{"formula": "LiVP4O12·6H2O", "sg": "P-1", "xc": "hybrid DFT (HSE06)", "calculated minimum vertical gap between the valence and conduction bands [eV]": 3.80}